Crystal, Method, Remark, Breaking Ti-C bond distance at the TS [angstrom], Modulus of the imaginary harmonic frequency of the transition structure on a rigid slab [cm-1], Transition-state net Bader charge of the adsorbate [e], ΔE_ZPE‡ for the forward reaction [eV]
reaction Ti(CH3)CpCl2* → TiCpCl2* + CH3* on Al-terminated γ-TiAl(110), rev-vdW-DF2, "the barrier may be far too high, as the path may not begin at the reactant's lowest pose; DFT didn't follow the whole path", 2.21, 73, -0.99, 0.05
reaction Ti(NH3)(Cp)* → Ti(NH3)* + (Cp)* on N/Ti-terminated TiN(100), rev-vdW-DF2, -, 3.70, 82, -0.03, -0.05
Ti(CH3NCH2)* → Ti* + CH3NCH2* on the Al-terminated (110) surface of Al3Ti, rev-vdW-DF2, -, 3.27, 29, -0.93, -0.01
reaction Ti(CH3)(Cp)* → Ti(Cp)* + CH3* on Si-terminated C49-TiSi2(021) (axes a < c < b), rev-vdW-DF2, -, 2.79, 122, 0.11, -0.03